DFT results

amorphous InGaZnO4, In atom (bonded to 6 O; to 5 O without the defect; 3.78 Å from the defect) at interstitial H (charge -1; as a hydroxyl; nearest metals In at 2.6 Å, Zn at 2.6 Å, Ga at 2.7 Å, Ga at 2.8 Å and In at 3.0 Å)
functional: HSE06 on r2SCAN geometries
remark: such values missed their lab check, which had only other elements; a learned potential made the glass; metals trap two of the electrons, and in HSE06 such forms are almost never as stable as charge +1; includes a lasting rearrangement of the glass
nuclear quadrupole interaction constant C_Q(¹¹⁵In): 302 MHz